We ran r²SCAN+rVV10 on Ta2NiSe6 [C2/m] and found that its mean Bader basin volume (Ni) is 13.3 Å³, its mean Bader basin volume (Ta) is 13.1 Å³ and its mean Bader basin volume (Se) is 26.2 Å³.

We ran DFT-r2SCAN on In2S3 [R-3] and found that its mean Bader basin volume (In) is 15.3 Å³ and its mean Bader basin volume (S) is 28.2 Å³.